{"compound": "F6K2MgZn", "space_group": "Fm-3m, #225", "method": "PBEsol", "theoretical electronic band gap [eV]": 5.57}
{"compound": "InGaO3", "space_group": "R-3", "system": "(0001) surface, 9.4 Å film", "measured": "bulk InGaO3 (β-Ga2O3 type, C2/m): band gap 3.3 eV (approximate)", "method": "PBEsol", "theoretical electronic band gap [eV]": 1.91}